## c-Si, I on a lattice site (I<sub>Si</sub>), net charge +1 e
r2SCAN meta-GGA results
remark: rough, as its electronic state depends on the k-points
I displacement from the ideal lattice site: 0.00 Å